According to LAK on r2SCAN geometries, an O atom (bonded to 2 In and 1 Ga; to 2 In and 2 Ga without the defect; 1.54 Å from the defect) at interstitial H (charge -1; as a hydroxyl; nearest metals Ga at 2.3 Å, In at 2.4 Å, Ga at 2.6 Å, In at 2.6 Å and In at 3.4 Å) in amorphous oxide of In and Ga in the atomic ratio 3:1 (remark: such values missed their lab check; a learned potential made the glass; it may ionize in a larger cell; metals trap two of the electrons, and in HSE06 such forms are almost never as stable as charge +1; the sign means little, as η is near 1) has a C_Q(¹⁷O) of 2.56 MHz. According to DFT-HSE06, the complex formed by a Zn vacancy and a Se vacancy (VZn–VSe) in cubic SeZn (lowest-energy configuration for each charge state) (remark: not checked against measurements) has a lowest principal elastic dipole moment at charge +1 and EF = Ev (positive sign: defect expands the lattice) of 1.4 eV, an intermediate principal double-force moment of the defect (elastic dipole, positive = expansive), charge +1, Fermi level at the top of the valence band of 3.4 eV and a highest elastic dipole principal value for the defect with charge +1, Fermi level at the top of the valence band (expansion positive) of 5.0 eV. At the DFT-PBEsol level, a pseudomorphic Mo overlayer on clean cubic TaN(100) (remark: the same calculation in r2SCAN+rVV10 missed its lab check on wetting; a layer relaxed to another structure in this method; a soft, vacancy-free slab, unlike the real crystal) shows a differential formation energy per atom of monolayer 3 (reference: unstrained bulk metal) of 0.06 eV. At the r2SCAN ΔSCF level, an N atom (bonded to 5 Ti at 1.98 to 2.12 Å; 2.2 Å from the defect's centre; 1.0 Å into the electrode from the electrode's outer plane that the polarization points towards) at a Ti vacancy (2.3 Å into the electrode from the electrode's outer plane that the polarization points towards) in a stack of TiN(111)/orthorhombic Hf0.5Zr0.5O2/TiN(111) stack with 5.6 additional O atoms per nm² (remark: atoms' shifts narrowly missed their lab check; one small model of the interface; the oxide has a head-to-head domain wall) shows a N 1s BE (vs. EF, calibrated to one measured line) of 397.04 eV and a N 1s binding energy shift with respect to the average peak position within the electrode without the defect of 0.06 eV. At the PBEsol at r2SCAN's lattice level, the complex formed by a Ga dopant on an In site and a C dopant on an O site (GaIn–CO) in bixbyite In2O3 (charge +4, C1 symmetry, local vibrational mode: the 2nd highest of 3 found about its light atoms) (remark: its lab check passed, but had no case like this; the defect has a further local mode, which wasn't calculated) shows a harmonic wavenumber of 1356 cm^-1. According to DFT-PBEsol, the complex formed by a B vacancy and a Be dopant on a B site (VB–BeB) in zinc-blende BN (ground-state configuration along the migration path) (remark: the pair may not be bound; not checked against measurements) has a relaxation volume in charge state -4 with the Fermi level at the valence band maximum of 7.0 Å^3 and a relaxation volume for q = -4, EF at the CBM of 5.2 Å^3. According to ωB97M-V/SMD//B3LYP-D4 with no outer waters, the [TaO(C2O4)(OH)3]²⁻ anion in water (distorted octahedral, singlet, ligand bound by 2 carboxyl O; ligand, in any protonation state: oxalate) has a lowest Wiberg bond index (WBI) among the Ta–carboxyl O bonds of 0.27, a WBI_max for Ta–O(carboxyl) of 0.40, a Ta–O(oxo) Wiberg bond order of 1.61, a lowest Ta–OH Wiberg bond index of 0.74 and a largest Ta–O(hydroxo) Wiberg bond index of 0.76. At the r2SCAN+rVV10 in VASP level, an isolated Ru atom adsorbed on 1L-WSe2 at +3% biaxial strain (remark: this method missed its lab check on barriers) shows a lowest-barrier direction's hop activation energy of 1.042 eV. According to one-shot HSE06 on r2SCAN+rVV10 orbitals and geometries, an isolated TiO2(101) slab of 6 cation layers cleaved from bulk anatase (I41/amd) (2×1 cell, bare, 2 Nd and 1 V_O per 39 Å² cell with Nd substituted for Ti, dopants in the outermost cation layer) (remark: not checked against measurements) has a solution energy (taking up hexagonal Nd2O3 and giving off rutile TiO2) of 0.549 eV per Nd. According to DFT-r2SCAN, an O atom (bonded to 1 In, 1 Ga and 1 Zn; 3.43 Å from the defect) at an O vacancy with one H 2.0 Å away (charge -1; as H on metal; the missing O was bonded to 1 In and 2 Ga; the metals nearest to the vacant site are In at 1.5 Å, Ga at 2.0 Å, Ga at 2.6 Å, Zn at 3.3 Å and Ga at 3.4 Å) in amorphous phase of In-Ga-Zn-O with 2:3:1 cation stoichiometry (remark: such values missed their lab check; a learned potential made the glass; it may ionize in a larger cell; metals trap two of the electrons, and in HSE06 such forms are almost never as stable as charge +1) has a C_Q(¹⁷O) of 5.37 MHz and an EFG tensor asymmetry of 0.25. According to DFT-r2SCAN, the recoil ejection of HfF from the surface of m-HfO2(-111) fluorinated to 18.3 F atoms/nm² (HfF kicked collectively along the outward normal, 3 Hf–O + 4 Hf–F bonds to the surface, Hf depth 1.78 Å below the top atom, cell area 1.31 nm², 0 K) has an average QTAIM charge of the O atoms directly bonded to it before the impulse of -1.28 e. At the LDA + Kubo-Greenwood on PBEsol geometries level, randomly distributed Ru_Al substitutional defects in Al in Fm-3m, no. 225 (N_defects/N_sites = 12.0/100, static ions, directional average) shows a residual resistivity ρ0 of 69.0 micro-ohm cm and a concentration-normalised residual resistivity of the defects of 5.7 μΩ cm per % of sites. At the LAK on r2SCAN geometries level, a Ga atom (neighbours O at 1.86, 1.90 and 1.90 Å; H at 1.54 Å; nearest metal Ga at 3.16 Å; 1.54 Å from the defect) at an O vacancy with one H 2.3 Å away (charge -1; as H on metal; the missing O was bonded to 1 In and 2 Ga; the metals nearest to the vacant site are Ga at 1.5 Å, Zn at 1.6 Å, Zn at 2.3 Å, Ga at 2.5 Å and Ga at 3.0 Å) in amorphous InGaZnO4 (remark: such values missed their lab check; a learned potential made the glass; metals trap two of the electrons, and in HSE06 such forms are almost never as stable as charge +1) shows a C_Q(⁷¹Ga) of -27.1 MHz and an EFG tensor asymmetry of 0.35. At the HSE06-D3(BJ)//r2SCAN+rVV10 level, the reaction Y-O-H* + AlMe3 → Y-O-AlMe2* + CH4 (next cycle's ligand exchange; following O-H* + YCp3 → O-Y(C5H5)2* + CpH and then O-Y(C5H5)2* + H2O → O-Y(C5H5)(OH)* + CpH and then O-Y(C5H5)(OH)* + H2O → O-Y(OH)2* + CpH; the grafted Y is bonded to three O and one OH of the surface) on α-cristobalite SiO2(101) with a single-silanol density of 4.9 nm⁻² (1.63 nm² supercell) (remark: r2SCAN+rVV10 missed its lab check on barriers; a surface group had already gained or lost an atom, unlike in the equation; the starting fragment isn't quite the equation's) shows an E(TS) − E(adsorbed reactants) of 1.20 eV, an ETS relative to the separated reactants of -0.83 eV and a ΔE‡_rev (adsorbed products → TS) of 1.71 eV. At the HSE06-D3(BJ)//r2SCAN+rVV10 level, the reaction O-H* + Ti(C5Me5)(OMe)3 → O-Ti(C5Me5)(OMe)2* + MeOH (first ligand exchange) on hydroxylated anatase TiO2(001) with 4.7 terminal OH/nm² (1.28 nm² surface cell) (remark: not checked against measurements) shows an adsorption energy prior to reaction, negative for binding of -1.54 eV, a reaction energy from separated reactants to separated products of -0.71 eV, an E(separated products, best site found) − E(separated reactants) of -1.20 eV, a product-complex energy relative to the separated reactants (products adsorbed, not yet desorbed) of -1.15 eV and an energy of desorption of the gaseous product of 0.44 eV. At the harmonic transition-state theory on r2SCAN+rVV10//rev-vdW-DF2 level, Ni(PF3)4* → Ni(PF3)3* + PF3* on the (111) face of NiSi, Ni/Si-terminated, with 2.6 H nm⁻² preadsorbed (surface cell area 1.54 nm²) (remark: the same calculation in rev-vdW-DF2 missed its lab check on clean surfaces' barriers; may be too fast, as any rise to the separated fragments isn't counted) shows a log10 of the forward rate coefficient in s⁻¹ at 200 °C of -1.5, a log10 of the forward rate coefficient in s⁻¹ at 300 °C of 1.2, a log10 of the forward rate coefficient in s⁻¹ at 400 °C of 3.1 and a log₁₀ of the reaction probability per gas-surface collision at 300 °C, without blocking by the layer of -10.9. At the binary-encounter-Bethe (BEB) theory on G0W0 levels//ωB97X-D3(BJ) level, gaseous Co(allyl)(CO)3 (name: (allyl)tricarbonylcobalt) (remark: not checked against measurements) shows a total electron-impact ionization cross section Q_ion(50 eV) of 18.3 Å², a total electron-impact ionization cross section Q_ion(70 eV) of 20.2 Å², a total electron-impact ionization cross section Q_ion(100 eV) of 20.7 Å², a total electron-impact ionization cross section Q_ion(200 eV) of 17.8 Å², a total electron-impact ionization cross section Q_ion(500 eV) of 11.3 Å² and a total electron-impact ionization cross section Q_ion(1000 eV) of 7.08 Å². At the DFT-r2SCAN level, Ta at a Σ = 5 (001) twist boundary in fcc Cu (most open Cu substitutional site, solute coverage 1/0.64 nm⁻²) (remark: this method missed its lab check) shows an energy change on moving the solute from a substitutional site in bulk Cu to the segregation site of -0.49 eV. According to DD-PBE0 on HSE06 geometries, the complex formed by a substitutional Bi atom and a substitutional Au atom (BiSi–AuSi) in diamond cubic Si (charge -1, spin 1/2, about C1 symmetry, nucleus: Au with 3 Si at 2.35 to 2.38 Å and 1 Bi at 2.78 Å, part of the defect, 2.38 Å from the atom with the most spin) (remark: transition-metal guests' couplings missed their lab check; the orbital term is left out, and may be large) has an isotropic part of the ¹⁹⁷Au hyperfine tensor of -31.7 MHz and a b(¹⁹⁷Au) (A∥ = A_iso + 2b) of 18.3 MHz. At the ωB97M-V//ωB97X-D3(BJ) level, the gas-phase protolysis RhH(CO)4 + HBr → RhBr(CO)4 + H2 (remark: this method missed its lab check on transition metals' reaction enthalpies) shows a ΔrH(298 K) of -17.4 kJ/mol, a reaction Gibbs energy ΔrG at 100 °C and 1 bar of -8.0 kJ/mol, a reaction Gibbs energy ΔrG at 200 °C and 1 bar of -5.5 kJ/mol, a reaction Gibbs energy ΔrG at 300 °C and 1 bar of -3.1 kJ/mol and a reaction Gibbs energy ΔrG at 400 °C and 1 bar of -0.8 kJ/mol. At the ωB97M-V//r2SCAN+rVV10 level, SiH2(NHtBu)2 adsorbed on bare Si0.5Ge0.5(100), with buckled dimers (p(2×2)) (not dissociated, surface concentration 0.41E14 cm-2) (remark: the same calculation in r2SCAN+rVV10 missed its lab check; one random arrangement of the alloy; at best metastable, as a reacted form is lower in r2SCAN+rVV10) shows an adsorption energy (negative if bound) of -1.82 eV. According to optB88-vdW//rev-vdW-DF2, SiH2I2* → SiHI2* + H* on CsCl-type RuSi(110), Ru/Si termination, 3.1 PF3 per nm² precoverage (surface cell area 0.97 nm²) (remark: not checked against measurements; it may split as it lands) has a reaction energy with each species adsorbed separately of -0.96 eV. At the DFT-r2SCAN level, an O atom (bonded to 2 Ga and 1 Zn; 3.81 Å from the defect) at an O vacancy with one H 4.0 Å away (charge -1; as H on metal; the missing O was bonded to 2 Ga and 2 Zn; the metals nearest to the vacant site are Ga at 1.3 Å, Zn at 1.8 Å, Zn at 2.0 Å, Zn at 3.1 Å and Ga at 3.6 Å) in amorphous phase of In-Ga-Zn-O with 1:3:6 cation stoichiometry (remark: not checked against measurements; a learned potential made the glass; metals trap two of the electrons, and in HSE06 such forms are almost never as stable as charge +1; includes a lasting rearrangement of the glass; without the cell's charged background, about 0.2 eV higher per unit of positive charge; with the core hole its sign may differ) shows an O 1s BE shift (initial state only) vs. mean O BE of the defect-free film of -0.04 eV and an initial-state O 1s core-level binding energy shift relative to the same atom in the defect-free structure of -0.09 eV. At the r2SCAN+rVV10 with HSE06 band edges level, interstitial Si (Si_i) in AlGaSb2 in P-4m2, no. 115 (alloy with an ordered atomic arrangement) (remark: a lower state may be missing) shows a zero-phonon line energy E_ZPL for capture of a hole by the defect with charge 0 of 0.55 eV, an E_rel (h⁺ capture at q = 0) of 0.29 eV, a mean phonon energy of the q → q + 1 hole-capture transition with q = 0 of 19 meV and a classical energy barrier for hole capture by multiphonon emission at charge 0 of 0.06 eV.